P (space group No. 205), under 6 GPa by HSEsol => calculated energy band gap 0.00 eV [experimental value: P (black phosphorus) at ambient pressure: band gap = 0.31 eV (direct, bulk)]
TiZrCN (space group No. 99) by r2SCAN (remark: doubtful: two programs disagree under PBEsol) => reflectance (589 nm) 33.28 %, k (589 nm) 1.712
Mo₂Ni (space group No. 140) by r2SCAN => volume per atom 14.0 Å³/atom
CuS₂ (space group No. 166) by r²SCAN+D3(BJ) => average DOS within approximately ±0.2 eV of the Fermi level 0.588 states/eV per atom, average vF 5.451 10⁵ m/s
VCr2InB4 (space group Pmmm) by r²SCAN+rVV10 => formation energy per atom -0.37 eV per atom
HfFeAl₅ (space group No. 123), (110) biaxial strain, ε∥ = -3.6%, ε⊥ = 0 by rVV10 (remark: doubtful: the average over energy may be far from the value at the Fermi level itself, and can even change the other way) => average DOS within approximately ±0.2 eV of the Fermi level 0.372 states/eV per atom
Sr₂ScTaO₆ (space group No. 123), with the lattice vectors of Ba₂ScTaO₆ by PBEsol (remark: doubtful) => electron band mass 0.44 m₀
CrMnSe₄ (space group No. 12) by SOGGA => average DOS within approximately ±0.2 eV of the Fermi level 0.383 states/eV per atom, spin polarization near the Fermi level 55.77 %, maximum local spin moment 3.002 μ_B